{"formula": "amorphous Ga-Zn-O with Ga:Zn = 1:2", "case": "Zn atom (bonded to 4 O; 2.57 Å from the defect) at interstitial H (charge -1; as H on metal; nearest metals Zn at 1.6 Å, Zn at 1.6 Å, Zn at 2.6 Å, Zn at 2.8 Å and Zn at 3.5 Å)", "xc": "LAK on r2SCAN geometries", "remark": "such values missed their lab check; a learned potential made the glass; usually not the lowest form at this charge; includes a lasting rearrangement of the glass", "quadrupole coupling C_Q of ⁶⁷Zn [MHz]": 23.4}
{"formula": "the gas-phase reaction GeCl3(NHEt) → GeCl3 + NHEt", "xc": "ωB97M(2)//PBE0-D3(BJ)", "remark": "not checked against measurements", "bond dissociation enthalpy at 298 K [kJ/mol]": 338.1}
{"formula": "amorphous In-Ga-O with In:Ga = 1:5", "case": "Ga atom (with a share of the trapped electrons; neighbours O at 1.88, 1.92 and 2.02 Å; nearest metal Ga at 2.48 Å; 2.39 Å from the defect) at interstitial H (charge -1; as a hydroxyl; nearest metals Ga at 2.4 Å, Ga at 2.4 Å, In at 2.5 Å, In at 2.6 Å and Ga at 3.0 Å)", "xc": "r²SCAN", "remark": "such values missed their lab check; a learned potential made the glass; metals trap two of the electrons, and in HSE06 such forms are almost never as stable as charge +1", "quadrupole coupling C_Q of ⁷¹Ga [MHz]": -23.5, "field-gradient asymmetry η": 0.89}
{"formula": "an O vacancy near the interface of amorphous HfO2 on amorphous InGaZn4O7", "case": "2.7 Å into the amorphous InGaZn4O7 from interface 1, total charge +2, reaction: H in the O vacancy + H on a nearby anion → the vacancy + H2", "xc": "HISS + transition-state theory with a kT/h prefactor", "remark": "one path at one site in one model; not checked against measurements", "log10 of the zero-point-corrected forward rate per second (at 125 °C)": 5.1, "log10 of the zero-point-corrected forward rate per second (at 400 °C)": 8.5, "log10 of the zero-point-corrected reverse rate per second (at 125 °C)": 10.4, "log10 of the zero-point-corrected reverse rate per second (at 400 °C)": 11.7}
{"formula": "the gas-phase dissociative ionization e⁻ + WCp(NO) → WCp⁺ + NO + 2 e⁻", "xc": "B2GP-PLYP-D3(BJ)//ωB97X-D3(BJ)", "remark": "not checked against measurements; a ground state's spin is unsure", "thermochemical threshold energy at 0 K [eV]": 9.98}
{"formula": "vacancy-compensated In-doped Pca2₁ Hf0.5Zr0.5O2, In on 12.5% of cation sites and vacancies on 3.12% of O sites", "case": "fully relaxed Hf14Zr14In4O62 supercell, one special quasi-random structure", "xc": "GGA-PBEsol", "remark": "not checked against measurements", "Hill bulk modulus [GPa]": 196, "Hill shear modulus [GPa]": 82}
{"formula": "reaction MoHCp2* → MoCp2* + H* on Si-terminated tetragonal MoSi2(112)", "xc": "rev-vdW-DF2", "remark": "this method puts whole depositions too far uphill", "reaction energy (each species adsorbed separately) [eV]": -0.37}
{"formula": "breaking of the Mo-O bond in a cluster model of MoO3, MoO2(OH)-OMoO2OH, on reaction with HF in the aqueous phase", "case": "3 additional explicit H₂O, etchant at 1 mol L⁻¹, path starting with binding of the new group at the metal center", "xc": "DLPNO-CCSD(T)/CBS//B3LYP-D4 plus ωB97M-V/SMD solvation", "remark": "this method missed its lab check; includes the metal's uptake of water; the metal may hold too few waters; forms with a further bridge, which can be much lower, were left out", "Gibbs energy of the reactant complex relative to the separated reactants (25 °C) [kJ/mol]": 32.6, "Gibbs energy of the first transition state relative to the separated reactants (Mo-F forms and H transfer, 25 °C) [kJ/mol]": 32.3, "Gibbs energy of the intermediate relative to the separated reactants (with the bond whole and a new group other than water on the metal, 25 °C) [kJ/mol]": -27.3, "Gibbs energy of the second transition state relative to the separated reactants (Mo-O breaks, 25 °C) [kJ/mol]": 60.3, "Gibbs energy of the product complex relative to the separated reactants (25 °C) [kJ/mol]": 45.3}
{"formula": "a-SiO2 (4.1 Si-CH3/nm²)", "case": "surface Si atom (bonded to 3 O, and to O of the adsorbate; 2.0 Å below the adsorbate-free surface's top heavy atom) beside reacted 2,2,6,6-tetramethyl-3,5-heptanedione (enol) (turned into C12H23O2 (with CH3 from the slab, on Si)), coverage = 0.34/nm2", "xc": "r2SCAN on r2SCAN+rVV10 geometries", "remark": "one small patch, and a learned potential made the glass; other products may be lower", "Bader charge of Si (ground state) [e]": 3.23, "Bader charge of Si (with the core hole, counting its charge) [e]": 3.49}
{"formula": "gas-phase reaction IrCl(cod) + SiH4 → IrH(cod) + SiH3Cl", "case": "cod: 1,5-cyclooctadiene", "xc": "ωB97M-V//PBE0-D3(BJ)", "remark": "not checked against measurements", "reaction enthalpy at 298 K [kJ/mol]": 47.4, "Gibbs energy of reaction at 298 K and 1 bar [kJ/mol]": 43, "Gibbs energy of reaction at 500 K and 1 bar [kJ/mol]": 38, "Gibbs energy of reaction at 700 K and 1 bar [kJ/mol]": 34}
{"formula": "vacancy-compensated Yb-doped Pca2₁ ZrO2, Yb on 12.5% of cation sites and vacancies on 3.12% of O sites", "case": "fully relaxed (zero stress), one Zr28Yb4O62 SQS realization, single ferroelectric domain, Voigt axes 1 ∥ long lattice vector and 3 ∥ P counted from fluorite", "xc": "r2SCAN+rVV10", "remark": "functionals disagree widely", "clamped-ion piezoelectric constant e33 [C/m²]": 0.51, "internal-strain part of the piezoelectric constant e33 [C/m²]": -1.01}
{"formula": "F_O in low-density a-InGaZnO4 (5.53 g/cm³)", "case": "host O site with Ga/Zn/In/In neighbours originally at 1.86/1.94/2.32/2.40 Å", "xc": "HSE06", "remark": "a learned potential made the glass; not checked against measurements; one site in one model", "reaction energy of filling the O vacancy (negative if favourable) (from ½F2, charge 0 when empty and +1 when filled, Fermi level at the conduction band minimum) [eV]": -4.32, "reaction energy of filling the O vacancy (negative if favourable) (from ½F2, charge +2 when empty and +1 when filled, Fermi level at the conduction band minimum) [eV]": -4.48}